- FeRh₂S₄ (P-1): DFT (PBEsol) magnetic moment 0.0 μB per atom
- Mn₂MoN (R3m), +2% biaxial strain in the (11-20) plane: DFT (r2SCAN) magnetic moment 1.1 μB per atom